Simulation summary

Formula, Space group, System, Method, Remark, Result
Co3Ga2Mn, Cmmm, -, DFT-PBEsol, -, lowest q = 0 optical phonon frequency ν_opt (minus sign if imaginary) 105.5 1/cm
Y4RuPt3, P4/mmm, -, DFT-r2SCAN, -, a 3.455 Å; length of lattice vector c 13.87 Å; crystallographic density D_x 10.45 g/cc; average nearest-neighbor distance 2.986 Å; shortest nearest-neighbor distance 2.954 Å
Pt5Ru (110) surface, P4/mmm, 7.7 Å thick film, DFT-r2SCAN, -, density of states N(E) averaged over approximately E_F ± 0.2 eV 1.316 states/eV per atom
Al4CoFe3, P4/mmm, "Pb at the Al position (next to 4 Co and 4 Fe), site fraction 1/16", BEEF-vdW, doubtful: it includes the strain energy of another functional's geometry, energy of substitution 3.50 eV